1. BaLaGaO4 (P2_12_12_1, #19): r2SCAN K0 107 GPa
2. CsSbS2 (P21/c): r2SCAN K0 16 GPa